First-principles data

With SOGGA, we obtain for a neutral vanadium-on-Fe antisite in VFePt2 (P4/mmm, no. 123) (32-atom supercell, referenced to the pure elements) (remark: doubtful: it includes the strain energy of another functional's geometry) a defect formation energy of -0.36 eV.

With DFT-r2SCAN, we obtain for the point defect B_i^{×} in PdAu3Cu2In3 (P-62m, no. 189) (27-atom supercell, referenced to the pure elements) (remark: doubtful) a defect formation energy of 1.67 eV.

With DFT-PBEsol, we obtain for the point defect Nb_Sn^{×} (site 3 of 3) in SrNb6Sn6 (P6/mmm, no. 191) (26-atom supercell, referenced to the pure elements) a defect formation energy of 2.25 eV.

With DFT-HSE06, we obtain for the point defect V_Te^{×} (site 1 of 4) in CdZn5Te6 (R3, no. 146) (24-atom supercell, referenced to the pure elements) a defect formation energy of 2.94 eV.

Calculations on the point defect V_Si^{×} (site 2 of 3) in SnGe8Si3 (Pmm2, no. 25) (24-atom supercell, referenced to the pure elements) with PET-MAD-S 1.6 (machine-learned potential) yield a defect formation energy of 3.13 eV.

Calculations on a neutral H interstitial in PdCu2 (I4/mmm) (27-atom cell, Pd-rich) with DFT-HSE06 (remark: doubtful: it includes the strain energy of another functional's geometry) yield a defect formation energy of 0.21 eV.

Calculations on the point defect N_i^{×} in ordered Mg7In0.5Ga0.5 (P4/mmm, no. 123) (64-atom supercell, referenced to the pure elements) with DFT (LDA) (remark: doubtful: it includes the strain energy of another functional's geometry) yield a defect formation energy of -1.38 eV.

Calculations on the point defect Ar_i^{×} in Ti3N (P6_322, no. 182) (supercell of 24 atoms, under nitrogen-rich conditions) with DFT-HSE06 (remark: doubtful: it includes the strain energy of another functional's geometry) yield a defect formation energy of 6.91 eV.

With OFR2, we obtain for a neutral Ti-on-Ca antisite in CaPbTi2O6 (Amm2) (40-atom cell, from the pure elements) (remark: doubtful: it includes the strain energy of another functional's geometry) a defect formation energy of 2.60 eV.

Calculations on the point defect Bi_I^{×} in a sheet of ordered BiOBr0.5I0.5 (24-atom supercell, referenced to the pure elements) with MACE-MPA-0 (machine-learned potential) yield a defect formation energy of 2.90 eV.

Calculations on the point defect V_Ga^{×} (site 2 of 2) in ordered Mg0.5Zn0.5Rh2Ga (P4/mmm, no. 123) (32-atom supercell, referenced to the pure elements) with DFT-r2SCAN yield a defect formation energy of 4.37 eV.

Calculations on a neutral O vacancy (4-fold site) in La2Zr2O5Te2 (I4/mmm) (33-atom cell, from the pure elements) with MACE-MPA-0 (machine-learned potential) yield a defect formation energy of 6.56 eV.

With DFT-HSE06, we obtain for a neutral Nb vacancy (site 2 of 2) in Hf2TaNb3C6 (P-3m1) (48-atom cell, from the pure elements) (remark: doubtful: it includes the strain energy of another functional's geometry) a defect formation energy of 5.51 eV.

With DFT-PBEsol, we obtain for a neutral Ti-on-V antisite in TiV2Mn (Immm) (36-atom cell, from the pure elements) a defect formation energy of 0.21 eV.

Calculations on the point defect Ga_In^{×} in ordered In0.5Ga0.5As0.5Sb0.5 (P-4m2, no. 115) (32-atom supercell, referenced to the pure elements) with PET-MAD-S 1.6 (machine-learned potential) yield a defect formation energy of -0.04 eV.

Calculations on the point defect Sn_Se^{×} (site 3 of 4) in TiSn2TaSe8 (C2/m, no. 12) (24-atom supercell, referenced to the pure elements) with r²SCAN+SOC (remark: doubtful: it includes the strain energy of another functional's geometry) yield a defect formation energy of 1.65 eV.

With DFT (LDA), we obtain for the point defect V_Bi^{×} in Po2Bi2Se (R-3m, no. 166) (35-atom supercell, referenced to the pure elements) (remark: doubtful: it includes the strain energy of another functional's geometry) a defect formation energy of 2.23 eV.

With DFT-r2SCAN, we obtain for the point defect V_Sr^{×} in SrPd2Bi (R-3m, no. 166) (32-atom supercell, referenced to the pure elements) a defect formation energy of 3.41 eV.

Calculations on the point defect O_i^{×} in La2H5 (I4_1/amd, no. 141) (supercell of 28 atoms, under hydrogen-rich conditions) with mBEEF (remark: doubtful: it includes the strain energy of another functional's geometry) yield a defect formation energy of -5.63 eV.

Calculations on the point defect Pd_i^{×} in Pd3AuSn2Sb6 (R-3, no. 148) (24-atom supercell, referenced to the pure elements) with optB86b-vdW (remark: doubtful: it includes the strain energy of another functional's geometry) yield a defect formation energy of 0.43 eV.

With DFT-HSE06, we obtain for a neutral Sr-on-Ba antisite (next to 4 Ba and 4 Sr) in Ba5Sr4 (I4/mmm) (27-atom cell, Ba-rich) (remark: doubtful: it includes the strain energy of another functional's geometry) a defect formation energy of -0.03 eV.

Calculations on the point defect Si_W^{×} in TiWSi (Pnma, no. 62) (24-atom supercell, referenced to the pure elements) with r²SCAN-L (remark: doubtful: it includes the strain energy of another functional's geometry) yield a defect formation energy of 1.33 eV.

Calculations on the point defect V_P^{×} in Ga4N3P (I-42m, no. 121) (32-atom supercell, referenced to the pure elements) with DFT-PBEsol yield a defect formation energy of 2.61 eV.

Calculations on the point defect V_Ga^{×} (site 5 of 7) in Ga7P3As4 (R3m, no. 160) (42-atom supercell, referenced to the pure elements) with DFT (LDA) (remark: doubtful: it includes the strain energy of another functional's geometry) yield a defect formation energy of 4.43 eV.